## ZrIrP [Pnma, No. 62]
r2SCAN meta-GGA results
reflectivity for light of wavelength 450 nm: 49 %
reflectivity for light of wavelength 550 nm: 53 %
reflectivity for light of wavelength 633 nm: 56 %
reflectivity for light of wavelength 650 nm: 57 %

## Ca2MgCu3 [P63/mmc, No. 194]
r2SCAN meta-GGA results
reflectivity for light of wavelength 450 nm: 51 %
reflectivity for light of wavelength 550 nm: 76 %
reflectivity for light of wavelength 633 nm: 83 %
reflectivity for light of wavelength 650 nm: 83 %

## Ca6PdAu5 [Cmmm, No. 65]
r2SCAN meta-GGA results
reflectivity for light of wavelength 450 nm: 47 %
reflectivity for light of wavelength 550 nm: 56 %
reflectivity for light of wavelength 633 nm: 57 %
reflectivity for light of wavelength 650 nm: 61 %

## LaPd2Sn2 [P4/nmm, No. 129]
r2SCAN meta-GGA results
reflectivity for light of wavelength 450 nm: 31 %
reflectivity for light of wavelength 550 nm: 53 %
reflectivity for light of wavelength 633 nm: 57 %
reflectivity for light of wavelength 650 nm: 57 %